DFT results

We ran ωB97M-V//ωB97X-D3(BJ) on the gas-phase dissociative electron attachment e⁻ + W(CO)5(PMe3) → W(CO)5⁻ + PMe3 (remark: not checked against measurements) and found that its thermochemical threshold at 0 K is 0.19 eV.
We ran LAK on r²SCAN geometries on an O atom (bonded to 3 In and 1 Zn; 3.12 Å from the defect) at an O vacancy holding one H (charge +1; as H on metal; the missing O was bonded to 4 In; nearest metals In at 2.0 Å, In at 2.4 Å, In at 2.5 Å, In at 2.7 Å and Zn at 3.1 Å) in amorphous In-Zn oxide (In:Zn = 5:1) (remark: such values missed their lab check; a learned potential made the glass) and found that its C_Q(¹⁷O) is 3.35 MHz.
When the reaction Co(EtCp)2* → Co(EtCp)* + (EtCp)* on Si-terminated CoSi2(111) precovered with 5.4 Cl per nm² (supercell area of 1.49 nm²) is calculated with r²SCAN+rVV10//rev-vdW-DF2 (remark: the same calculation in rev-vdW-DF2 missed its lab check on clean surfaces' barriers; includes a transfer of charge that depends on the cell, and is probably overstated; the saddle has no imaginary mode on a rigid slab; DFT didn't follow the whole path; the saddle is mainly another motion than the bond's breaking), the activation energy (Ea) relative to the adsorbed reactant state is 2.05 eV.
We ran r²SCAN+rVV10 on the reaction O-H* + WF6 → O-WF5* + HF (first ligand exchange) on hydroxylated bixbyite Y2O3(111) with 3.1×10¹⁴ cm⁻² bridging OH groups (1.94 nm² supercell) (remark: this method missed its lab check on barriers; a higher saddle may lie on the way; a more strongly bound state lies off this path; other bonds change too) and found that its transition-state energy relative to the adsorbed state is 1.58 eV.